Calculations on Ba2Si [Pnma] (at 300 K) with r2SCAN yield a heat-carrier mean free path (median) of 12 nm, a median heat-carrier speed of 1.4 km s⁻¹ and a median lifetime of the phonons responsible for heat conduction of 9.1 ps.
With r2SCAN, we obtain for Sn₇GeO₁₆ [#71] (for T = 300 K) a heat-carrier mean free path (median) of 75 nm, a median heat-carrier speed of 3.6 km s⁻¹ and a median lifetime of the phonons responsible for heat conduction of 19 ps.
With r2SCAN, we obtain for VRh3 [Pm-3m] (at 600 K) a heat-carrier mean free path (median) of 6.3 nm, a median heat-carrier speed of 2.3 km s⁻¹ and a median lifetime of the phonons responsible for heat conduction of 2.6 ps.
With r2SCAN, we obtain for fluorite-type PtAl₂ [#225] (for T = 600 K) a heat-carrier mean free path (median) of 23 nm, a median heat-carrier speed of 2.0 km s⁻¹ and a median lifetime of the phonons responsible for heat conduction of 11 ps.